Computed values

Crystal; Symmetry; measured; Functional; Result
Ta4SnAs5; Cm, #8; -; r2SCAN+rVV10; "density 11.04 g cm⁻³; ΔE vs. competing phases 75 meV atom⁻¹; E_coh 5.70 eV per atom; density of states at the Fermi level 0.22 per eV per atom"
Co2N; Pnnm, #58; density 7.66 g/cm³ (X-ray density); r²SCAN; "density 7.97 g cm⁻³; ΔE vs. competing phases 197 meV atom⁻¹; E_coh 4.56 eV per atom; density of states at the Fermi level 0.30 per eV per atom"
Gd2IrO5; Immm, #71; -; r²SCAN; "density 7.78 g cm⁻³; ΔE vs. competing phases 172 meV atom⁻¹; E_coh 6.20 eV per atom; density of states at the Fermi level 0.18 per eV per atom"
CaLaFeO4; P4/nmm, #129; -; r2SCAN+U; "density 5.41 g cm⁻³; ΔE vs. competing phases 60 meV atom⁻¹"
Ga2TeSe2; Cc, #9; -; r2SCAN+rVV10; "density 5.33 g cm⁻³; ΔE vs. competing phases 30 meV atom⁻¹; E_coh 3.36 eV per atom"
VMoCoAgZnSi; P1, #1; -; r²SCAN; "density 8.17 g cm⁻³; ΔE vs. competing phases 416 meV atom⁻¹; E_coh 3.92 eV per atom; density of states at the Fermi level 0.61 per eV per atom"
C49 TiGe2; -; TiGe2 (TiSi2 type, Fddd): density 6.69 g/cm³ (X-ray); r²SCAN; "density 6.65 g cm⁻³; E_coh 4.55 eV per atom; density of states at the Fermi level 0.261 per eV per atom"
ScTa6Ge; P-1, #2; -; r²SCAN; "density 13.50 g cm⁻³; ΔE vs. competing phases 61 meV atom⁻¹; E_coh 7.15 eV per atom; density of states at the Fermi level 1.04 per eV per atom"